Formula	Symmetry	System	Functional	Remark	ω_max(Γ) [cm^-1]
L10 FeNi	P4/mmm	-1.5% uniaxial strain along [100]	MACE-MPA-0 (machine-learned potential)	without LO-TO splitting	255
Al3InN3As	Pm	at 8 GPa	HSE	without LO-TO splitting	765
PdNb2	Fmmm	+0.5% biaxial strain in the (100) plane	HSE	doubtful: differences from other cells or methods may come from unequal k-meshes, smearings or other settings; without LO-TO splitting	231
Zn3Hg2STe4	R3m	-	PET-MAD-S 1.6 (machine-learned potential)	without LO-TO splitting	300
Na2GeN2	I4/mmm	-	HSEsol	without LO-TO splitting	1011
Zn2La2AsSbO2	P4mm	+2.4% biaxial strain in the (001) plane	GGA-PBEsol	without LO-TO splitting	380
CdCu	P4/mmm	-	GGA-PBEsol	without LO-TO splitting	170
Mg7S2Se2Te3	C2/m	-	MACE-MPA-0 (machine-learned potential)	without LO-TO splitting	286
TaNbS2Se2	P3m1	-	rVV10	without LO-TO splitting	357
Cs2GeCl5I	I4mm	-	GGA-PBEsol	without LO-TO splitting	297
Mo2WNbSe8	Pmm2	-	rVV10	without LO-TO splitting	310
Ta8Ga	I4/mmm	-	PET-OMat-S (machine-learned potential)	without LO-TO splitting	183
ZnNaSO4F	C2/c	-	HSE	without LO-TO splitting	1173
Zn2PbTe3	Imm2	-	LDA	without LO-TO splitting	191
Si7Ge9	P3m1	+2.4% uniaxial strain along [0001]	GFN1-xTB (tight binding)	without LO-TO splitting	433
AlGa3NAs3	Pmm2	on the lattice of Ga3AlNP3	r²SCAN	without LO-TO splitting	491
CuPtBaGe2	I-4m2	-	GGA-PBEsol	without LO-TO splitting	209
K2Na2OSe	P4mm	-	r²SCAN	without LO-TO splitting	263
Cu2PtMn	I4/mmm	+3% uniaxial strain along [110]	PET-OMat-S (machine-learned potential)	without LO-TO splitting	227
SnInNi	I4/mmm	-	MACE-MPA-0 (machine-learned potential)	without LO-TO splitting	167
AlMg2Ca3	P4/mmm	-	PET-MAD-S 1.6 (machine-learned potential)	without LO-TO splitting	214
Sc2GeTe	P63/mmc	+3.6% uniaxial strain along [11-20], other dimensions held	r²SCAN	without LO-TO splitting	260
AgMgCl3	R-3	+1.5% biaxial strain in the (0001) plane	GGA-PBEsol	without LO-TO splitting	284
VF5	Cc	-	LDA	without LO-TO splitting	841
Cu3Mg2Sb	P-3m1	-	PET-MAD-S 1.6 (machine-learned potential)	without LO-TO splitting	272
CaB2Se4	Cccm	on the lattice of CaB2S4	r²SCAN	without LO-TO splitting	769
SnTi3C	Pm-3m	-	r²SCAN	without LO-TO splitting	615
Ta3W2Co	P4/mmm	-	EAM (force field)	without LO-TO splitting	208
VNbS5	Pnma	-	r²SCAN	without LO-TO splitting	534
Cr2GaC	R3m	-	r²SCAN	without LO-TO splitting	681
GaCuSiSe4	I-4	-	GGA-PBEsol	without LO-TO splitting	407
Ti3VC2Si2	Pmm2	-	GGA-PBEsol	without LO-TO splitting	722